Calculated properties

Task: estimate the r²SCAN result for the (100) face of orthorhombic BaCuSn2 [Cmcm].
Answer: work function 3.2 eV

Task: estimate the r2SCAN+rVV10 result for tetragonal SbTe4Th5 [P4/mmm].
Answer: theoretical band gap 0.0 eV

Task: estimate the r²SCAN result for the (0001) face of rhombohedral COTi2 [R-3m].
Answer: work function 4.6 eV

Q: What does r²SCAN give for tetragonal Ba3Hf2O7 [I4/mmm]?
A: The depth of the self-trapped hole's level is 1.46 eV, the hole self-trapping energy is 0.48 eV and the depth of the level of a hole self-trapped on O is 1.46 eV.

Q: What does r²SCAN give for the (110) surface of CaMg7Cd24Te32 [Fmm2]?
A: The surface energy is 0.7 J/m².

Task: estimate the r²SCAN result for the (112) surface of ZrNiAs [Pnma] (no spin).
Answer: work function 4.2 eV

Q: What does HSE06, as a correction to r2SCAN+rVV10 give for the (0001) surface of Tl2PbW2O8 [R-3m] (remark: the crystal distorts in a learned potential)?
A: The ionisation energy by HSE06 is 6.03 eV and the electron affinity by HSE06 is 1.55 eV.

Task: estimate the r²SCAN result for chalcopyrite CdSnP2 [I-42d].
Answer: binding energy of a hydrogen-like donor 5.5 meV, orbital radius of a hydrogen-like donor 97.0 Å and static permittivity that screens a point charge 13.5

Task: estimate the rev-vdW-DF2 result for rhombohedral Cl2NiO8 [R-3].
Answer: density 3.01 g/cm³ and energy above competing phases 281 meV/atom

Experimentally, SnTe (cubic, Fm-3m) has a bulk modulus of 43.5 GPa (300 K).
Q: What does r²SCAN give for α-SnTe?
A: The bulk modulus is 31 GPa.

Q: What does r2SCAN+U give for the (10-10) surface of CrP3O9 [P-6c2] (remark: may be polar)?
A: The surface energy is 1.2 J/m².

Task: estimate the r²SCAN result for Fe5Ni3 [Cmmm].
Answer: energy above competing phases 49 meV/atom, cohesive energy 4.70 eV/atom and states at Fermi level 0.63 per eV per atom

Q: What does r²SCAN give for the (110) face of cubic C27PdSi26 [F-43m]?
A: The surface energy is 3.0 J/m².

Q: What does r²SCAN give for the (210) surface of Ti3Nb13 [Pm-3m]?
A: The surface energy is 2.2 J/m².

Q: What does r²SCAN give for the (11-1) face of monoclinic Fe8Ni [C2/m]?
A: The work function is 4.0 eV.

Task: estimate the r²SCAN result for the (210) face of orthorhombic BeCdS2 [Pna21].
Answer: surface energy 0.5 J/m²

Q: What does r²SCAN give for a neutral Mn vacancy defect in τ-AlMn (under manganese-rich conditions)?
A: The formation energy is 1.6 eV.

Task: estimate the r2SCAN+U result for tetragonal NbO32Sr16V7 [P4/mmm].
Answer: density 5.19 g/cm³ and energy above competing phases -1 meV/atom

Task: estimate the r2SCAN+U result for the (201) surface of Gd3CuO6 [Cmc21] (remark: may be polar).
Answer: surface energy 1.1 J/m²

Q: What does the study of a defect (r2SCAN, against HSE06's band edges) give for an interstitial Al atom in orthorhombic O4SiZn2 [Pbca]?
A: The defect's formation energy in mid-gap, under the growth that favours it is 1.17 eV and the interstitial's formation energy in mid-gap, from its element is -2.43 eV.

Q: What does GGA-PBEsol give for the (331) surface of HfTiW4 [F-43m]?
A: The surface energy is 3.4 J/m².

Q: What does r²SCAN give for an interstitial C atom in Ti3P-type SiTa3?
A: The binding energy of one added C atom is -0.11 eV, the volume that one added C atom takes up is 5.6 Å³ and the change of the cell's net moment with one C atom added is 0.00 μB.

Q: What does r²SCAN give for SrAcCrO4 [I4mm]?
A: The bulk modulus is 150 GPa.

Task: estimate the HSE result for PbSb2O6-type CaO6Sb2.
Answer: theoretical least direct gap 5.24 eV, density 5.23 g/cm³ and energy above competing phases -98 meV/atom